First-principles data

At the MACE-MPA-0 (machine-learned potential) level, ordered HgSe0.5Te0.5 (R3m) (under 1.5 GPa) (remark: without LO-TO splitting) shows an ω_max(Γ) of 145 1/cm.
At the DFT (PBEsol) level, HfSiC2 (P63mc) (remark: without LO-TO splitting) shows an ω_max(Γ) of 815 1/cm.
At the DFT (PBE) level, a sheet of WSSe (remark: without LO-TO splitting) shows an ω_max(Γ) of 403 1/cm.
According to SevenNet-0 (machine-learned potential), LaLuAl2O6 (R32) (remark: without LO-TO splitting) has an ω_max(Γ) of 734 1/cm.
According to r2SCAN+D3(BJ), ordered Sn0.5Si0.5O2 (Cmmm) (remark: without LO-TO splitting) has an ω_max(Γ) of 867 1/cm.
At the DFT (LDA) level, ordered Sn0.25Si0.75 (P-4m2) (using the GeSi3 cell parameters) (remark: without LO-TO splitting) shows an ω_max(Γ) of 540 1/cm.
According to Stillinger-Weber (force field), a sheet of MoTe2 (-1% biaxial strain in its plane) (remark: without LO-TO splitting) has an ω_max(Γ) of 330 1/cm.
According to r2SCAN+rVV10, Be2RuPt (P4/mmm) (under 4 GPa) (remark: without LO-TO splitting) has an ω_max(Γ) of 516 1/cm.
According to MACE-MPA-0 (machine-learned potential), LiCoF4 (P21/c) (uniaxial strain ∥ [100]: -2%) (remark: not the ground state; without LO-TO splitting) has an ω_max(Γ) of 524 1/cm.
At the SevenNet-0 (machine-learned potential) level, Mg2InAl3O8 (Cm) (remark: without LO-TO splitting) shows an ω_max(Γ) of 695 1/cm.
At the EAM (force field) level, Pd2PtNi5 (Cmmm) (remark: without LO-TO splitting) shows an ω_max(Γ) of 270 1/cm.
At the PET-OMAD-S (machine-learned potential) level, ZrMo2TiSi4 (Pmm2) (remark: without LO-TO splitting) shows an ω_max(Γ) of 435 1/cm.